r2SCAN, with faces that a learned potential relaxed and DFT didn't run on mercury tungstate (HgWO4) (C2/c, #15) finished: formation energy of a 5 nm nanoparticle from MLIP-relaxed slabs (no DFT relaxation) = -1.632 eV/atom
r2SCAN+rVV10 run on GaSn2Sb (I-42d, #122) finished: cell volume per atom = 31.9 Å³/atom
r2SCAN run on Tl3VO4 (Imm2) finished: cell volume per atom = 19.7 Å³/atom
r2SCAN+rVV10 run on K2PdC2 (P-3m1, #164), (10-10)-oriented surface finished: ionization potential = 2.32 eV
r2SCANh run on TaCd8GaSn4Ge2P16 (I-4), no spin finished: cell volume per atom = 24.1 Å³/atom
HSE06 run on CaBi2Se4 (R-3m, #166) finished: ΔH_f = -0.89 eV/atom
r2SCAN+rVV10, with faces that a learned potential relaxed and DFT didn't run on SbSi4Te5 (Immm, #71) finished: formation energy of a 5 nm nanoparticle from MLIP-relaxed slabs (no DFT relaxation) = 0.299 eV/atom
r2SCAN run on NaTa3O8 (Ibam), (101) surface finished: specific surface energy = 1.29 J/m^2
r2SCAN run on CaAsP2 (P-1) finished: ΔH_f = -0.69 eV/atom
r2SCAN+rVV10 run on FeNb3Se10 (Pm, #6) finished: ΔH_f = -0.71 eV/atom
HSE06 run on Sr2TaO3N (Immm, #71) finished: computed direct band gap = 1.84 eV, bandgap calculated with spin–orbit coupling (SOC) = 1.82 eV
r2SCAN run on Hf4CN4 (I4/m, #87), spin polarization neglected finished: mass density = 10.20 g/cm³, cohesive energy (E_coh) = 7.41 eV/atom